First-principles data

monoclinic Ba₂Cu₄Zn₅ (space group C2/m); hybrid DFT (HSE06); computed band gap: 0.00 eV
monoclinic Ga₄GeSe₇ (space group Pc), neutral Se vacancy defect (Vac_{Se}) (site 6 of 7), simulation box of 48 atoms; HISS; computed largest energy gap near the Fermi level: 2.202 eV; computed HOMO-LUMO energy gap ΔEHL: 2.202 eV
orthorhombic Al₃InLa₂Pd₄ (space group C222), neutral Al-on-La antisite defect (Al_{La}), 30-atom supercell, elemental reference states; SevenNet-l3i5 (machine-learned potential) (remark: doubtful: it relaxed to a cell whose proportions differ from the given one's by over 8%); E_f: 2.02 eV
tetragonal AgMg₂Sc₃ (space group P4/mmm), neutral Mg vacancy defect (Vac_{Mg}), simulation box of 24 atoms; HSE12; DOS near EF (about ±0.4 eV): 0.624 states/eV per atom